Calculated properties

With transition-state theory with Eckart tunneling on ωB97M-V//ωB97X-D3(BJ), we obtain for the reaction TaBr5(g) + SiHCl3(g) → Ta(SiCl3)Br4(g) + HBr(g) (remark: not checked against measurements) a log10 P_rxn (per collision, T = 100 °C, high-pressure limit) of -25.8, a log10 P_rxn (per collision, T = 200 °C, high-pressure limit) of -21.7, a log10 P_rxn (per collision, T = 300 °C, high-pressure limit) of -19.0 and a log10 P_rxn (per collision, T = 400 °C, high-pressure limit) of -17.0.